First-principles data

amorphous phase of InGaZnO4 (270 K/ps quench), O atom (bonded to 1 In, 1 Ga and 1 Zn; 2.60 Å from the defect) at interstitial H (charge -1; as a hydroxyl; nearest metals Ga at 2.5 Å, Zn at 2.6 Å, Ga at 2.6 Å, In at 2.8 Å and Ga at 3.0 Å) | HSE06 on r²SCAN geometries (remark: such values missed their lab check; a learned potential made the glass; metals trap two of the electrons, and in HSE06 such forms are almost never as stable as charge +1; includes a lasting rearrangement of the glass) | ¹⁷O quadrupole coupling C_Q (eQV_zz/h): 5.18 MHz